Calculations on Tl3RhF6 [Fm-3m, No. 225] with the Bethe-Salpeter equation for an X-ray absorption spectrum (on r2SCAN's bands) yield a X-ray absorption cross section at the first maximum of the fluorine K edge from the Bethe–Salpeter equation of 1.35 Mb. With the Bethe-Salpeter equation for an X-ray absorption spectrum (on r2SCAN's bands), we obtain for MgTiF6 [R-3, No. 148] a X-ray absorption cross section at the first maximum of the fluorine K edge from the Bethe–Salpeter equation of 0.98 Mb. Calculations on BaSnF6 [R-3] with the Bethe-Salpeter equation for an X-ray absorption spectrum (on r2SCAN's bands) yield a X-ray absorption cross section at the first maximum of the fluorine K edge from the Bethe–Salpeter equation of 1.37 Mb. With the Bethe-Salpeter equation for an X-ray absorption spectrum (on r2SCAN's bands), we obtain for AsF5 [P63/mmc, No. 194] (remark: at one of F's 2 sites) a X-ray absorption cross section at the first maximum of the fluorine K edge from the Bethe–Salpeter equation of 2.58 Mb.